{"compound": "YPd₂Ga", "space_group": "#62", "system": "structure relaxed with r2SCAN, axes chosen so that a > b > c", "method": "PBEsol + Boltzmann transport with a constant relaxation time", "remark": "the same calculation in r2SCAN missed its lab check on Hall coefficients for a constant mean free path", "weak-field ordinary Hall coefficient at 295 K with the magnetic field along the a axis [×10⁻¹⁰ m³/C]": 1.40, "ordinary Hall coefficient R0 at 295 K in a weak field parallel to b (negative for electron-like carriers) [×10⁻¹⁰ m³/C]": 2.49, "low-field ordinary RH (295 K, H ∥ c) [×10⁻¹⁰ m³/C]": 2.17, "direction-averaged ordinary low-field Hall coefficient RH at 295 K (negative for electrons) [×10⁻¹⁰ m³/C]": 2.02}
{"compound": "FeSi-type ZrSb", "system": "structure optimized with r2SCAN", "method": "PBEsol + Boltzmann transport with a constant relaxation time", "remark": "the same calculation in r2SCAN missed its lab check on Hall coefficients for a constant mean free path; the mean Hall coefficient's sign depends on the scattering that is assumed", "low-field Hall coefficient R0 at T = 295 K [×10⁻¹⁰ m³/C]": -0.568}
{"compound": "Sc₃Cu₄Ge₄", "space_group": "#71", "system": "r2SCAN-optimized geometry with lattice parameters a < b < c", "method": "HSE06 + Boltzmann transport with a constant relaxation time", "remark": "the same calculation in r2SCAN missed its lab check on Hall coefficients for a constant mean free path; a component's sign depends on the scattering that is assumed; so anisotropic that a polycrystal's value can lie far from the mean", "weak-field ordinary Hall coefficient at 295 K with the magnetic field along the a axis [×10⁻¹⁰ m³/C]": 5.81, "ordinary Hall coefficient R0 at 295 K in a weak field parallel to b (negative for electron-like carriers) [×10⁻¹⁰ m³/C]": -0.461, "low-field ordinary RH (295 K, H ∥ c) [×10⁻¹⁰ m³/C]": 9.97, "direction-averaged ordinary low-field Hall coefficient RH at 295 K (negative for electrons) [×10⁻¹⁰ m³/C]": 5.11}
{"compound": "orthorhombic copper diselenide", "system": "r2SCAN-relaxed structure, c < a < b", "method": "r²SCAN + spin-orbit coupling + Boltzmann transport with a constant mean free path", "remark": "the same calculation in r2SCAN missed its lab check", "weak-field ordinary Hall coefficient at 295 K with the magnetic field along the a axis [×10⁻¹⁰ m³/C]": 0.820, "ordinary Hall coefficient R0 at 295 K in a weak field parallel to b (negative for electron-like carriers) [×10⁻¹⁰ m³/C]": 1.93, "low-field ordinary RH (295 K, H ∥ c) [×10⁻¹⁰ m³/C]": 3.24, "direction-averaged ordinary low-field Hall coefficient RH at 295 K (negative for electrons) [×10⁻¹⁰ m³/C]": 2.00}
{"compound": "YAg", "space_group": "#221", "system": "structure optimized with r2SCAN", "method": "r²SCAN + Boltzmann transport with a constant mean free path", "remark": "this method missed its lab check", "low-field Hall coefficient R0 at T = 295 K [×10⁻¹⁰ m³/C]": 1.16}
{"compound": "KCu2Se2", "space_group": "I4/mmm", "system": "r2SCAN structure", "method": "LAK + Boltzmann transport with a constant relaxation time", "remark": "the same calculation in r2SCAN missed its lab check on Hall coefficients for a constant mean free path; so anisotropic that a polycrystal's value can lie far from the mean", "weak-field ordinary Hall coefficient at 295 K with the magnetic field along the a axis [×10⁻¹⁰ m³/C]": 6.39, "low-field ordinary RH (295 K, H ∥ c) [×10⁻¹⁰ m³/C]": 3.23, "direction-averaged ordinary low-field Hall coefficient RH at 295 K (negative for electrons) [×10⁻¹⁰ m³/C]": 5.34}
{"compound": "PbTaS2", "space_group": "P63/mmc", "system": "r2SCAN structure", "method": "r²SCAN + spin-orbit coupling + Boltzmann transport with a constant relaxation time", "remark": "the same calculation in r2SCAN missed its lab check on Hall coefficients for a constant mean free path; may not be converged; so anisotropic that a polycrystal's value can lie far from the mean", "weak-field ordinary Hall coefficient at 295 K with the magnetic field along the a axis [×10⁻¹⁰ m³/C]": 2.38, "low-field ordinary RH (295 K, H ∥ c) [×10⁻¹⁰ m³/C]": 1.18, "direction-averaged ordinary low-field Hall coefficient RH at 295 K (negative for electrons) [×10⁻¹⁰ m³/C]": 1.98}
{"compound": "LaPt2Si2", "space_group": "P4/nmm", "system": "r2SCAN structure", "method": "LAK + Boltzmann transport with a constant mean free path", "remark": "the same calculation in r2SCAN missed its lab check; the mean Hall coefficient's sign depends on the scattering that is assumed; so anisotropic that a polycrystal's value can lie far from the mean", "weak-field ordinary Hall coefficient at 295 K with the magnetic field along the a axis [×10⁻¹⁰ m³/C]": -1.84, "low-field ordinary RH (295 K, H ∥ c) [×10⁻¹⁰ m³/C]": 0.752, "direction-averaged ordinary low-field Hall coefficient RH at 295 K (negative for electrons) [×10⁻¹⁰ m³/C]": -0.974}
{"compound": "C15 Au₂Bi", "system": "structure optimized with r2SCAN", "method": "r²SCAN + Boltzmann transport with a constant relaxation time", "remark": "this method missed its lab check on Hall coefficients for a constant mean free path", "low-field Hall coefficient R0 at T = 295 K [×10⁻¹⁰ m³/C]": 0.867}
{"compound": "Rb₂Au₃Tl", "space_group": "#51", "system": "r2SCAN-optimized geometry with lattice parameters a < b < c", "method": "HSE06 + Boltzmann transport with a constant relaxation time", "remark": "the same calculation in r2SCAN missed its lab check on Hall coefficients for a constant mean free path; the mean Hall coefficient's sign depends on the scattering that is assumed; so anisotropic that a polycrystal's value can lie far from the mean", "weak-field ordinary Hall coefficient at 295 K with the magnetic field along the a axis [×10⁻¹⁰ m³/C]": -82.2, "ordinary Hall coefficient R0 at 295 K in a weak field parallel to b (negative for electron-like carriers) [×10⁻¹⁰ m³/C]": 59.4, "low-field ordinary RH (295 K, H ∥ c) [×10⁻¹⁰ m³/C]": 39.3, "direction-averaged ordinary low-field Hall coefficient RH at 295 K (negative for electrons) [×10⁻¹⁰ m³/C]": 5.51}
{"compound": "AuCu3-type ScGa₃", "method": "r²SCAN + Boltzmann transport with electron-phonon scattering", "remark": "this method missed its lab check on Hall coefficients for a constant mean free path", "low-field Hall coefficient R0 at T = 295 K [×10⁻¹⁰ m³/C]": -2.78, "phonon-limited μH(295 K) [cm²/(V s)]": 22}
{"compound": "LuPtSi", "space_group": "Pnma", "system": "r2SCAN structure, axes b < a < c", "method": "HSE06 + Boltzmann transport with a constant relaxation time", "remark": "the same calculation in r2SCAN missed its lab check on Hall coefficients for a constant mean free path; so anisotropic that a polycrystal's value can lie far from the mean", "weak-field ordinary Hall coefficient at 295 K with the magnetic field along the a axis [×10⁻¹⁰ m³/C]": 5.98, "ordinary Hall coefficient R0 at 295 K in a weak field parallel to b (negative for electron-like carriers) [×10⁻¹⁰ m³/C]": 1.01, "low-field ordinary RH (295 K, H ∥ c) [×10⁻¹⁰ m³/C]": 2.93, "direction-averaged ordinary low-field Hall coefficient RH at 295 K (negative for electrons) [×10⁻¹⁰ m³/C]": 3.31}
{"compound": "antiperovskite Ni₃InN", "system": "structure optimized with r2SCAN", "method": "LAK + Boltzmann transport with a constant mean free path", "remark": "the same calculation in r2SCAN missed its lab check", "low-field Hall coefficient R0 at T = 295 K [×10⁻¹⁰ m³/C]": 6.77}
{"compound": "NaAlSi", "space_group": "P4/nmm", "system": "r2SCAN structure", "method": "r²SCAN + Boltzmann transport with a constant relaxation time", "remark": "this method missed its lab check on Hall coefficients for a constant mean free path; a component's sign depends on the scattering that is assumed; so anisotropic that a polycrystal's value can lie far from the mean", "weak-field ordinary Hall coefficient at 295 K with the magnetic field along the a axis [×10⁻¹⁰ m³/C]": 101, "low-field ordinary RH (295 K, H ∥ c) [×10⁻¹⁰ m³/C]": -39.1, "direction-averaged ordinary low-field Hall coefficient RH at 295 K (negative for electrons) [×10⁻¹⁰ m³/C]": 54.3}
{"compound": "TaNiGe", "space_group": "Pnma", "system": "r2SCAN structure, axes b < a < c", "method": "LAK + Boltzmann transport with a constant relaxation time", "remark": "the same calculation in r2SCAN missed its lab check on Hall coefficients for a constant mean free path; a component's sign depends on the scattering that is assumed", "weak-field ordinary Hall coefficient at 295 K with the magnetic field along the a axis [×10⁻¹⁰ m³/C]": 2.79, "ordinary Hall coefficient R0 at 295 K in a weak field parallel to b (negative for electron-like carriers) [×10⁻¹⁰ m³/C]": 2.11, "low-field ordinary RH (295 K, H ∥ c) [×10⁻¹⁰ m³/C]": -0.116, "direction-averaged ordinary low-field Hall coefficient RH at 295 K (negative for electrons) [×10⁻¹⁰ m³/C]": 1.60}
{"compound": "Ba₂Nb₅O₉", "space_group": "#123", "system": "structure optimized with r2SCAN", "method": "PBEsol + Boltzmann transport with a constant mean free path", "remark": "the same calculation in r2SCAN missed its lab check; so anisotropic that a polycrystal's value can lie far from the mean", "weak-field ordinary Hall coefficient at 295 K with the magnetic field along the a axis [×10⁻¹⁰ m³/C]": -2.98, "low-field ordinary RH (295 K, H ∥ c) [×10⁻¹⁰ m³/C]": -4.71, "direction-averaged ordinary low-field Hall coefficient RH at 295 K (negative for electrons) [×10⁻¹⁰ m³/C]": -3.56}
{"compound": "W5Si3-type pentavanadium trisilicide", "system": "structure optimized with r2SCAN", "method": "LAK + Boltzmann transport with a constant mean free path", "remark": "the same calculation in r2SCAN missed its lab check; the mean Hall coefficient's sign depends on the scattering that is assumed", "weak-field ordinary Hall coefficient at 295 K with the magnetic field along the a axis [×10⁻¹⁰ m³/C]": 1.96, "low-field ordinary RH (295 K, H ∥ c) [×10⁻¹⁰ m³/C]": 0.975, "direction-averaged ordinary low-field Hall coefficient RH at 295 K (negative for electrons) [×10⁻¹⁰ m³/C]": 1.63}
{"compound": "Ba₃Sn₅", "space_group": "#63", "system": "DFT-r2SCAN optimised structure, b0 < a0 < c0", "method": "r²SCAN + spin-orbit coupling + Boltzmann transport with a constant mean free path", "remark": "the same calculation in r2SCAN missed its lab check", "weak-field ordinary Hall coefficient at 295 K with the magnetic field along the a axis [×10⁻¹⁰ m³/C]": 3.15, "ordinary Hall coefficient R0 at 295 K in a weak field parallel to b (negative for electron-like carriers) [×10⁻¹⁰ m³/C]": 11.0, "low-field ordinary RH (295 K, H ∥ c) [×10⁻¹⁰ m³/C]": -1.64, "direction-averaged ordinary low-field Hall coefficient RH at 295 K (negative for electrons) [×10⁻¹⁰ m³/C]": 4.16}
{"compound": "Pt₈In₂As", "space_group": "#123", "system": "structure optimized with r2SCAN", "method": "r²SCAN + spin-orbit coupling + Boltzmann transport with a constant relaxation time", "remark": "the same calculation in r2SCAN missed its lab check on Hall coefficients for a constant mean free path", "weak-field ordinary Hall coefficient at 295 K with the magnetic field along the a axis [×10⁻¹⁰ m³/C]": 5.13, "low-field ordinary RH (295 K, H ∥ c) [×10⁻¹⁰ m³/C]": 10.0, "direction-averaged ordinary low-field Hall coefficient RH at 295 K (negative for electrons) [×10⁻¹⁰ m³/C]": 6.77}
{"compound": "CaCu₅", "space_group": "#191", "system": "structure optimized with r2SCAN", "method": "PBEsol + Boltzmann transport with a constant relaxation time", "remark": "the same calculation in r2SCAN missed its lab check on Hall coefficients for a constant mean free path", "weak-field ordinary Hall coefficient at 295 K with the magnetic field along the a axis [×10⁻¹⁰ m³/C]": -0.054, "low-field ordinary RH (295 K, H ∥ c) [×10⁻¹⁰ m³/C]": -2.19, "direction-averaged ordinary low-field Hall coefficient RH at 295 K (negative for electrons) [×10⁻¹⁰ m³/C]": -0.766}
{"compound": "WBe12", "space_group": "I4/mmm", "system": "r2SCAN structure", "method": "PBEsol + Boltzmann transport with a constant mean free path", "remark": "the same calculation in r2SCAN missed its lab check; a component's sign depends on the scattering that is assumed", "weak-field ordinary Hall coefficient at 295 K with the magnetic field along the a axis [×10⁻¹⁰ m³/C]": -1.21, "low-field ordinary RH (295 K, H ∥ c) [×10⁻¹⁰ m³/C]": 2.12, "direction-averaged ordinary low-field Hall coefficient RH at 295 K (negative for electrons) [×10⁻¹⁰ m³/C]": -0.099}
{"compound": "nickel monosilicide", "space_group": "#59", "system": "r2SCAN-optimized geometry with lattice parameters a < b < c", "method": "LAK + Boltzmann transport with a constant mean free path", "remark": "the same calculation in r2SCAN missed its lab check; the mean Hall coefficient's sign depends on the scattering that is assumed", "weak-field ordinary Hall coefficient at 295 K with the magnetic field along the a axis [×10⁻¹⁰ m³/C]": -1.40, "ordinary Hall coefficient R0 at 295 K in a weak field parallel to b (negative for electron-like carriers) [×10⁻¹⁰ m³/C]": -3.95, "low-field ordinary RH (295 K, H ∥ c) [×10⁻¹⁰ m³/C]": 0.180, "direction-averaged ordinary low-field Hall coefficient RH at 295 K (negative for electrons) [×10⁻¹⁰ m³/C]": -1.73}
{"compound": "Ba₇Al₁₃", "space_group": "#164", "system": "structure optimized with r2SCAN", "method": "HSE06 + Boltzmann transport with a constant mean free path", "remark": "the same calculation in r2SCAN missed its lab check; a component's sign depends on the scattering that is assumed; so anisotropic that a polycrystal's value can lie far from the mean", "weak-field ordinary Hall coefficient at 295 K with the magnetic field along the a axis [×10⁻¹⁰ m³/C]": 6.64, "low-field ordinary RH (295 K, H ∥ c) [×10⁻¹⁰ m³/C]": 2.49, "direction-averaged ordinary low-field Hall coefficient RH at 295 K (negative for electrons) [×10⁻¹⁰ m³/C]": 5.25}
{"compound": "LuCu₄Al₈", "space_group": "#139", "system": "structure optimized with r2SCAN", "method": "PBEsol + Boltzmann transport with a constant mean free path", "remark": "the same calculation in r2SCAN missed its lab check; a component's sign depends on the scattering that is assumed", "weak-field ordinary Hall coefficient at 295 K with the magnetic field along the a axis [×10⁻¹⁰ m³/C]": 2.09, "low-field ordinary RH (295 K, H ∥ c) [×10⁻¹⁰ m³/C]": -0.269, "direction-averaged ordinary low-field Hall coefficient RH at 295 K (negative for electrons) [×10⁻¹⁰ m³/C]": 1.30}